Computed values

[DFT (r2SCAN)] TiAu2Zn2 intermetallic (#63), (001) surface plane, 8.6 Å thick film: mean distance to the nearest neighbour = 2.656 Å, distance between the film's outermost nuclei = 7.695 Å, shortest distance between two atoms = 2.588 Å
[N12] indium gallium aluminum antimonide InGaAl3Sb5 (#160), As dopant on a Sb site (As_Sb) (site 3 of 5), 1 in every 20 substituted: calculated gap between filled and empty levels = 0.136 eV
[PBEsol+DMFT] titanium aluminum carbide Ti3AlC (#166): largest lasting moment of a d shell in the paramagnet = 0.125 μB, largest instantaneous moment of a d shell = 1.609 μB, mass enhancement of the quasiparticles = 1.230
[hybrid DFT (HSE06)] Ta2V3Ni intermetallic (#166), neutral Ta-on-Ni antisite (Ta_Ni), 24-site supercell: density of states within about 0.4 eV of the Fermi level = 0.676 states/eV per atom
[TM] iron thallium selenide Fe2TlSe2 (#139), (100) surface plane, 3.6 Å thick film (remark: doubtful: it includes the strain energy of another functional's geometry): surface energy = 0.77 J/m²
[TASK] lanthanum yttrium scandium oxide La2YScO6 (#14), (010) surface plane, 5.9 Å thick film (remark: doubtful: the result may have an error that comes from the set-up or the analysis): calculated band gap = 4.92 eV
[optB86b-vdW] InAl4PAs4 (Cm), (010) surface, 8.1 Å film: electron affinity = 4.25 eV
[hybrid DFT (HSE06)] Mo2S3Se, 2D slab: lattice constant a = 3.181 Å, lattice constant b = 5.505 Å, mean distance to the nearest neighbour = 2.405 Å, height between the outermost atoms = 3.245 Å, mean distance from S to its 3 nearest neighbours = 2.388 Å